Task: estimate the r2SCAN meta-GGA result for tetragonal TiO2 (titanium oxide) (#141) (anatase, shearing (011) planes in the [100] direction, other stresses allowed to relax).
Answer: interatomic distance of the most elongated Ti-O neighbor pair at 0% applied shear strain 1.986 angstrom, interatomic distance of the most elongated Ti-O neighbor pair at 1.4% applied shear strain 1.986 angstrom, interatomic distance of the most elongated Ti-O neighbor pair at 3.5% applied shear strain 1.986 angstrom, interatomic distance of the most elongated Ti-O neighbor pair at 7% applied shear strain 1.986 angstrom, interatomic distance of the most elongated Ti-O neighbor pair at 10.5% applied shear strain 1.988 angstrom and interatomic distance of the most elongated Ti-O neighbor pair at 12.2% applied shear strain 1.990 angstrom